Computed values

N2O* dissociation to NO* + N* on PF3/Rh(111) with 3.0 PF3 species/nm², 1.01 nm² cell by harmonic transition-state theory on r2SCAN+rVV10//rev-vdW-DF2 (remark: the same calculation in rev-vdW-DF2 missed its lab check on clean surfaces' barriers; the saddle is mainly another motion than the bond's breaking; the slab's lower magnetic state isn't used) => decadic logarithm of the forward rate coefficient in s⁻¹ at 200 °C 10.5, decadic logarithm of the forward rate coefficient in s⁻¹ at 300 °C 10.7, decadic logarithm of the forward rate coefficient in s⁻¹ at 400 °C 10.9, log10(k_rev/s⁻¹) at 300 °C, per site at unit coverages -6.8, decadic logarithm of the reactive sticking coefficient at 300 °C in the absence of blocking by the layer -0.1
tetragonal P42/nmc ZrO2 with Ga substituting 6.25% of the cation sites and charge-compensating vacancies on 1.56% of the O sites, clamped to the polar phase's (111) plane at -3% biaxial strain, in its own lowest orientation, one quasi-random Zr30Ga2O63 cell by HSE06 on r2SCAN+rVV10 geometries (remark: the same calculation in r2SCAN+rVV10 missed its lab check) => energy relative to the antipolar Pbca film -64.7 meV per formula unit